First-principles data

* SnSi₇C₈ [F-43m, No. 216]: DFT-LDA theoretical largest gap near EF 1.397 eV, theoretical highest occupied to lowest unoccupied eigenvalue gap 1.397 eV
* Hg2Zn2STe3 [Pm], neutral Te vacancy (site 2 of 3), 32-atom cell: DFT (PBE) theoretical largest gap near EF 0.730 eV, theoretical highest occupied to lowest unoccupied eigenvalue gap 0.730 eV